First-principles data

Calculations on La2RuAg [Fm-3m] with r2SCAN yield an Ag 4d PDOS per atom integrated over occupied states of 9.7 and an occupied Ag 4d band center relative to the Fermi level of -5.43 eV.
With r2SCAN, we obtain for Ga₃Pt₄ScCa₂ [P4̄m2, no. 115] a Ga 4p PDOS per atom integrated over occupied states of 2.5 and an occupied Ga 4p band center relative to the Fermi level of -3.36 eV.
Calculations on AuNi₂Ge₄ [R3̄m, no. 166] with r2SCAN (remark: metallic, and in good metals electrons carry most of the heat) yield an electronic contribution to the thermal conductivity at 300 K (Wiedemann–Franz law) of 53 W/mK, a B/G of 3.11, a speed of longitudinal sound waves of 4.38 km s⁻¹, a transverse sound velocity of 2.08 km s⁻¹, a mean sound velocity v_m of 2.34 km s⁻¹, a Θ_D of 277 K and a minimum lattice thermal conductivity κ_min of 0.75 W/mK.
Calculations on SnRb₂BrCl₅ [I4mm, no. 107] with r2SCAN+rVV10 yield a m_e* of 0.47 mₑ.
With r2SCAN, we obtain for La8Ge5As [I-4] a ħω_p of 1.36 eV, an RMS Fermi velocity of 1.47 ×10⁵ m/s, a ρλ of 46.1 ×10⁻¹⁶ Ω m², a lowest Drude plasma frequency of 1.31 eV, an ω_p,max of 1.38 eV and a resistivity–mean free path product along the best axis of 44.6 ×10⁻¹⁶ Ω m².
Calculations on VNb₅Ta₄ [P4/mmm, no. 123] with r2SCAN yield a total magnetic moment per atom of 0.00 Bohr magnetons per atom.
Calculations on CoLu₂Ge₂ [C2/m, no. 12] with r2SCAN yield a Lu 5d PDOS per atom integrated over occupied states of 2.2, an occupied Lu 5d band center relative to the Fermi level of -2.82 eV, a Lu 4f PDOS per atom integrated over occupied states of 14, an occupied Lu 4f band center relative to the Fermi level of -4.86 eV, a Co 3d PDOS per atom integrated over occupied states of 8.0 and an occupied Co 3d band center relative to the Fermi level of -1.57 eV.
Calculations on NiGeAs₄ [P2₁/c, no. 14] with r2SCAN yield an ε′(633 nm) of 9.4 and an imaginary permittivity ε″ at 633 nm of 31.
With r2SCAN+rVV10, we obtain for rock-salt lead monotelluride [Fm3̄m, no. 225] a Pb 6s PDOS per atom integrated over occupied states of 1.9, a Pb 6s-band center vs. VBM (occupied states) of -7.61 eV, a Pb 6p PDOS per atom integrated over occupied states of 1.8, a Te 5s PDOS per atom integrated over occupied states of 1.8, a Te 5s-band center vs. VBM (occupied states) of -10.69 eV and a Te 5p PDOS per atom integrated over occupied states of 4.4.
With r2SCAN+U, we obtain for Cr₃FeMn₂O₈ [R3̄m, no. 166] a m_h* (ab plane) of 3.7 mₑ and a c-axis hole effective mass of 15 mₑ.
With r2SCAN, we obtain for Sr2Ga3Al4Sn [P-4m2] an imaginary dielectric function ε_2 (interband only) at 3 eV of 22 and an imaginary dielectric function ε_2 (interband only) at 5 eV of 4.6.
With r2SCAN+U shifted to the HSE06 gap, we obtain for perovskite iron titanium trioxide a refractive index n_a at 589 nm of 2.76, a real part of the refractive index for E ∥ b at 589 nm of 2.68 and a RI at 589 nm (along c) of 2.75. When FeTiO3 (ilmenite, R-3) is measured, the refractive index is 2.7 (at 589 nm, in the basal plane).